Simulation summary

ordered Ga0.5Al1.5O3 [#148] was studied in r2SCAN meta-GGA, where its E_f equals -2.99 eV/atom.
Y2PbO2 [#139] was studied in r2SCAN meta-GGA, where its net magnetization equals 0.00 μB/atom.